Calculated properties

We ran MACE-MPA-0 (machine-learned potential) on Pt4GaSi in P4/mmm, no. 123 (remark: without LO-TO splitting) and found that its highest zone-center phonon frequency is 321 cm-1.

We ran r²SCAN-L on Mg2Cu3Si in R-3m and found that its volume is 14.0 Å³/atom.

When CsK2RbAu2P2 in Pm, no. 6 is calculated with DFT-LDA, the calculated smallest direct gap is 0.822 eV.

We ran WC on Cs3NbO4 in Imm2 and found that its mean electron effective mass is 0.51 m_e.